ordered Ga0.5Al0.5O in R-3m | r2SCAN | mean on site force constant (Ga): 103 N/m | mean on site force constant (Al): 354 N/m | mean on site force constant (O): 270 N/m
Co21Ga2B6 in Fm-3m | r2SCAN | mean on site force constant (Co): 177 N/m | mean on site force constant (Ga): 123 N/m | mean on site force constant (B): 164 N/m
CoGa2O4 in Imma | r²SCAN+U | mean on site force constant (Co): 228 N/m | mean on site force constant (Ga): 291 N/m | mean on site force constant (O): 228 N/m
CoPt7 in Fm-3m | r2SCAN | mean on site force constant (Co): 91 N/m | mean on site force constant (Pt): 188 N/m
K4Re2OCl10 in I4/mmm | r²SCAN+rVV10 | mean on site force constant (K): 25 N/m | mean on site force constant (Re): 396 N/m | mean on site force constant (O): 314 N/m | mean on site force constant (Cl): 86 N/m
FeAl(BO3)2 in R-3 | r²SCAN+U | mean on site force constant (Fe): 240 N/m | mean on site force constant (Al): 285 N/m | mean on site force constant (B): 623 N/m | mean on site force constant (O): 365 N/m
PbGa2O4 in Ama2 | r2SCAN | mean on site force constant (Pb): 119 N/m | mean on site force constant (Ga): 373 N/m | mean on site force constant (O): 229 N/m
YTiO3F in C2/m | r2SCAN | mean on site force constant (Y): 245 N/m | mean on site force constant (Ti): 383 N/m | mean on site force constant (O): 221 N/m | mean on site force constant (F): 84 N/m
BaMn(PO4)2 in C2/m | r²SCAN+U | mean on site force constant (Ba): 83 N/m | mean on site force constant (Mn): 497 N/m | mean on site force constant (P): 959 N/m | mean on site force constant (O): 344 N/m
Cu2ZnSiS4 in Pmn21 | r2SCAN | mean on site force constant (Cu): 69 N/m | mean on site force constant (Zn): 102 N/m | mean on site force constant (Si): 281 N/m | mean on site force constant (S): 176 N/m
RbLiZn2O3 in P4_2/mnm | r2SCAN | mean on site force constant (Rb): 53 N/m | mean on site force constant (Li): 101 N/m | mean on site force constant (Zn): 172 N/m | mean on site force constant (O): 162 N/m
MnSnTe2 in R-3m | r²SCAN+rVV10 | mean on site force constant (Mn): 46 N/m | mean on site force constant (Sn): 48 N/m | mean on site force constant (Te): 60 N/m
HfAuGa in F-43m | r2SCAN | mean on site force constant (Hf): 197 N/m | mean on site force constant (Au): 196 N/m | mean on site force constant (Ga): 111 N/m
MnPt3O8 in R-3m | r²SCAN+rVV10 | mean on site force constant (Mn): 381 N/m | mean on site force constant (Pt): 695 N/m | mean on site force constant (O): 265 N/m
defect chalcopyrite HgIn2Te4 | r²SCAN+rVV10 | mean on site force constant (Hg): 62 N/m | mean on site force constant (In): 113 N/m | mean on site force constant (Te): 96 N/m
CsNaSe in P4/nmm | r²SCAN+rVV10 | mean on site force constant (Cs): 27 N/m | mean on site force constant (Na): 39 N/m | mean on site force constant (Se): 52 N/m
SrPdIn in Pnma | r2SCAN | mean on site force constant (Sr): 63 N/m | mean on site force constant (Pd): 55 N/m | mean on site force constant (In): 75 N/m
SrPdSn3 in I4mm | r2SCAN | mean on site force constant (Sr): 37 N/m | mean on site force constant (Pd): 112 N/m | mean on site force constant (Sn): 92 N/m
CrP2Se6 in R3 | r²SCAN+rVV10 | mean on site force constant (Cr): 142 N/m | mean on site force constant (P): 261 N/m | mean on site force constant (Se): 110 N/m
BiAsSe in Pnma | r²SCAN+rVV10 | mean on site force constant (Bi): 93 N/m | mean on site force constant (As): 117 N/m | mean on site force constant (Se): 81 N/m
MgSiAsP in I2_12_12_1 | r2SCAN | mean on site force constant (Mg): 96 N/m | mean on site force constant (Si): 225 N/m | mean on site force constant (As): 173 N/m | mean on site force constant (P): 179 N/m
orthorhombic copper cadmium germanium selenide | r2SCAN | mean on site force constant (Cu): 62 N/m | mean on site force constant (Cd): 81 N/m | mean on site force constant (Ge): 189 N/m | mean on site force constant (Se): 130 N/m
Ba2ScGaSe5 in Cmc2_1 | r²SCAN+rVV10 | mean on site force constant (Ba): 75 N/m | mean on site force constant (Sc): 109 N/m | mean on site force constant (Ga): 142 N/m | mean on site force constant (Se): 95 N/m
Tb3ReO7 in Amm2 | r2SCAN | mean on site force constant (Tb): 217 N/m | mean on site force constant (Re): 612 N/m | mean on site force constant (O): 198 N/m
Zr4ON3 in Cmmm | r2SCAN | mean on site force constant (Zr): 214 N/m | mean on site force constant (O): 112 N/m | mean on site force constant (N): 196 N/m
Ba2CoRuO6 in C2/m | r²SCAN+U | mean on site force constant (Ba): 92 N/m | mean on site force constant (Co): 341 N/m | mean on site force constant (Ru): 557 N/m | mean on site force constant (O): 178 N/m
Zn2MoO4(SeO3) in P2_1 | r2SCAN | mean on site force constant (Zn): 152 N/m | mean on site force constant (Mo): 965 N/m | mean on site force constant (Se): 517 N/m | mean on site force constant (O): 252 N/m
MgFeCrO4 in P4_122 | r²SCAN+U | mean on site force constant (Mg): 194 N/m | mean on site force constant (Fe): 244 N/m | mean on site force constant (Cr): 368 N/m | mean on site force constant (O): 219 N/m
Si2TeSe3 in Cm | r²SCAN+rVV10 | mean on site force constant (Si): 237 N/m | mean on site force constant (Te): 124 N/m | mean on site force constant (Se): 141 N/m
SrCdOS in P6_3mc | r2SCAN | mean on site force constant (Sr): 103 N/m | mean on site force constant (Cd): 118 N/m | mean on site force constant (O): 127 N/m | mean on site force constant (S): 103 N/m
AgScP2S6 in P-31c | r²SCAN+rVV10 | mean on site force constant (Ag): 16 N/m | mean on site force constant (Sc): 142 N/m | mean on site force constant (P): 376 N/m | mean on site force constant (S): 153 N/m
Ca5Cr3O12Cl in P6_3 | r²SCAN+U | mean on site force constant (Ca): 115 N/m | mean on site force constant (Cr): 706 N/m | mean on site force constant (Cl): 63 N/m | mean on site force constant (O): 227 N/m